We ran r²SCAN on ordered AuCd<sub>0.5</sub>Zn<sub>0.5</sub> (P4/mmm) and found that its total magnetic moment per atom is 0.00 μB/atom. When the (001) face of raspite (lead tungsten oxide) is calculated with r2SCAN+rVV10, the E<sub>surf</sub> is 0.37 J m-2. We ran HSEsol on LiBa<sub>15</sub>Sn<sub>8</sub>Te<sub>24</sub> (P1) (remark: the magnetic order is undecided) and found that its total magnetic moment per atom is 0.02 μB/atom. We ran r2SCANh on Sr<sub>7</sub>Cu<sub>16</sub>ZnO<sub>24</sub> (Cm) and found that its maximum on-site magnetic moment is 0.63 μB, its saturation magnetic polarisation J<sub>s</sub> is 0.00 T and its energy of the lowest non-ferromagnetic order relative to the ferromagnetic state is -159 meV per magnetic atom.